Compound & Space group & System & Method & Work function φ [eV] \\
\hline
NiBi & Cmcm & (100) surface, 7.4 Å film & HSE06 & 4.17 \\
Zr$_{8}$Cu & I4/mmm & (100) face, t$_{film}$ = 18.9 Å & r²SCAN+SOC & 3.39 \\
Ru$_{2}$RhAl$_{3}$ & P4/mmm & (110) face, t$_{film}$ = 8.4 Å & HISS+SOC & 4.77 \\
NbNi2Al5 & I4/mmm & (100) surface, 5.9 Å film & HISS & 4.57 \\